Computed values

crystal & case & functional & remark & result \\
\hline
H_i near the interface of Si$_{0.75}$Ge$_{0.25}$ pseudomorphically grown on Si(001) & 1.3 Å into the Si from interface 1, bonded to 2 Si at charge +1, bonded to 1 Si at charge -1 & HSE06 hybrid DFT & one site in one model & net spin polarization N↑ − N↓ in charge state -1 0.00 μB; shortest bond distance from the H atom, to a neighbouring Si, charge state -1 1.708 Å; partial charge of the hydrogen atom from intrinsic atomic orbitals, charge state -1 -0.24 e \\
N vacancy with added Cl near the interface of SiO2 on Si3N4 & 1.1 Å into the amorphous SiO2 from interface 1 & HSE06 hybrid DFT & one site in one model & net spin polarization N↑ − N↓ in charge state +2 0.00 μB; shortest bond distance from the Cl atom, to a neighbouring Si, charge state +2 2.125 Å; partial charge of the chlorine atom from intrinsic atomic orbitals, charge state +2 -0.09 e \\